{"compound": "D03 Fe3Ge", "method": "PBEsol+DMFT", "largest lasting moment of a d shell in the paramagnet [μB]": 2.405, "largest instantaneous moment of a d shell [μB]": 2.647}
{"compound": "CrTa3", "space_group": "P4/mmm, No. 123", "method": "PBEsol+DMFT", "largest lasting moment of a d shell in the paramagnet [μB]": 0.368, "largest instantaneous moment of a d shell [μB]": 1.919, "mass enhancement of the quasiparticles": 1.146}
{"compound": "HfZr5FeNi", "space_group": "Fmm2", "method": "PBEsol+DMFT", "largest lasting moment of a d shell in the paramagnet [μB]": 0.525, "largest instantaneous moment of a d shell [μB]": 1.781, "mass enhancement of the quasiparticles": 1.216}
{"compound": "BaNb5O8", "space_group": "P4/m, No. 83", "method": "PBEsol+DMFT", "largest lasting moment of a d shell in the paramagnet [μB]": 0.076, "largest instantaneous moment of a d shell [μB]": 1.541}
{"compound": "Al3RuSc3Sn2(10-10) slab", "space_group": "P-62m, No. 189", "system": "12.0 Å thick film", "method": "PBEsol+DMFT", "largest lasting moment of a d shell in the paramagnet [μB]": 0.056, "largest instantaneous moment of a d shell [μB]": 1.426, "mass enhancement of the quasiparticles": 1.015}
{"compound": "CaMoO5Si", "space_group": "C2/c, No. 15", "method": "PBEsol+DMFT", "largest lasting moment of a d shell in the paramagnet [μB]": 1.595, "largest instantaneous moment of a d shell [μB]": 2.102}
{"compound": "CaFeNP", "space_group": "P4/nmm, No. 129", "method": "PBEsol+DMFT", "largest lasting moment of a d shell in the paramagnet [μB]": 0.156, "largest instantaneous moment of a d shell [μB]": 1.612, "mass enhancement of the quasiparticles": 1.272}
{"compound": "Fe4GaZn(100) slab", "space_group": "C2/m, No. 12", "system": "7.0 Å thick film", "method": "PBEsol+DMFT", "remark": "doubtful: the cells may differ in a second way, such as a distortion that only some of them made, so their differences needn't come from the stated change", "largest lasting moment of a d shell in the paramagnet [μB]": 1.294, "largest instantaneous moment of a d shell [μB]": 2.130}
{"compound": "Se6VZr2", "space_group": "C2/m, No. 12", "method": "PBEsol+DMFT", "largest lasting moment of a d shell in the paramagnet [μB]": 1.246, "largest instantaneous moment of a d shell [μB]": 2.037, "mass enhancement of the quasiparticles": 2.035}
{"compound": "Cu2ZnSiS4", "space_group": "Pmn21", "system": "Cr substituting for Si, 1 in 4", "method": "PBEsol+DMFT", "largest lasting moment of a d shell in the paramagnet [μB]": 2.370, "largest instantaneous moment of a d shell [μB]": 2.776}
{"compound": "Ba6Ni5O15", "space_group": "R32", "system": "Se substituting for Ni (site 2 of 3), 1 in 5", "method": "PBEsol+DMFT", "largest lasting moment of a d shell in the paramagnet [μB]": 1.888, "largest instantaneous moment of a d shell [μB]": 1.925}
{"compound": "BaGe2NiZn", "space_group": "F222, No. 22", "method": "PBEsol+DMFT", "largest lasting moment of a d shell in the paramagnet [μB]": 0.090, "largest instantaneous moment of a d shell [μB]": 0.972, "mass enhancement of the quasiparticles": 1.197}